Calculated properties

PBEsol+SOC gives Ge incorporated on the Al sublattice (GeAl) (4-fold site) in theta-aluminum oxide (1 in 24) a cell spin magnetic moment of 1 Bohr magnetons, a highest spin moment of any atom of 0.285 Bohr magnetons and a max. abs. orbital moment on a single atom of 0.001 Bohr magnetons.

r2SCAN gives the (100) surface of MnPt2Cu6 in C2/m (10.5 Å film) (remark: not the ground state) a N(E) within ~0.2 eV of E_F of 0.384 states/eV per atom, a spin polarisation of the electronic states near the Fermi level of -6.90 % and a highest spin moment of any atom of 3.983 Bohr magnetons.

r2SCAN+D3(BJ) gives Sc4CN(0 1 0) surface in C2/m (8.1 Å film) a N(E) within ~0.2 eV of E_F of 0.859 states/eV per atom.

optB88-vdW gives neutral Si on the Ru site (SiRu) (12-fold site) in zirconium ruthenium silicide Zr4Ru7Si6 in Im-3m (34-atom cell) a N(E) within ~0.4 eV of E_F of 0.518 states/eV per atom.

WC predicts that a neutral Si self-interstitial (Si_i) in Ge7Si5 in Pm (24-atom cell, Ge-rich) (remark: doubtful: it includes the strain energy of another functional's geometry) has an energy of formation of 3.54 eV.

r2SCAN predicts that Cd3Zn2S2Se3(11-20) surface in R3m (4.1 Å film) has a CBM depth below vacuum of 3.56 eV.

PBEsol predicts that the mercury magnesium cadmium telluride Hg2Mg5CdTe8 in Pm has a mean atomic volume of 33.8 Å³/atom.

r2SCAN gives Ag2TeS in Cmc21 (remark: doubtful: it includes the strain energy of another functional's geometry) a ΔH_f of -0.03 eV per atom.

r2SCAN predicts that neutral Mo on the P site (MoP) in cobalt molybdenum phosphide CoMoP2 in P63/mmc (32-atom cell) has an average outward relaxation of the first-neighbor shell around the defect of 0.132 angstrom and a maximum host-atom displacement Δr_max of 0.290 angstrom.

PBEsol gives Gd incorporated on the Ca sublattice (GdCa) in orthorhombic calcium zirconate (1 in 8) a lattice parameter a of 5.753 angstrom, a length of lattice vector b of 7.984 angstrom, a c-axis length of 5.558 angstrom, an average of the 8 shortest interatomic distances from the doping site of 2.504 angstrom and a change in cell volume per atom of 0.400 %.

r2SCAN+rVV10+SOC gives Mo4S2Te5Se in Pm a mean atomic volume of 23.2 Å³/atom.

r2SCAN gives Sc substituting for Ti (site 2 of 2) in Ca3LaTi4O12 in Pm (1 in 8) a N(E) within ~0.4 eV of E_F of 0.148 states/eV per atom.

HSE06 predicts that neutral Sb on the S site (SbS) in Sc4Sb2PS in P2/m (32-atom cell) has a N(E) within ~0.4 eV of E_F of 0.232 states/eV per atom.

r2SCAN+D3(BJ) predicts that Sc incorporated on the Ir sublattice (ScIr) in CsCl-type IrAl (1 in 16) has a N(E) within ~0.4 eV of E_F of 0.383 states/eV per atom.

r2SCAN+rVV10 gives As incorporated on the Ge sublattice (AsGe) (site 1 of 2) in Si3CGe2 in P3m1 (1 in 8) a N(E) within ~0.4 eV of E_F of 0.118 states/eV per atom.

PBEsol gives the (1 0 0) face of Mn-Fe-Co-Ni compound MnFeCoNi in I-4m2 (3.5 Å film) a mean nearest-neighbour distance of 2.387 angstrom, a film thickness (nucleus to nucleus) of 2.382 angstrom and a shortest interatomic distance d_min of 2.331 angstrom.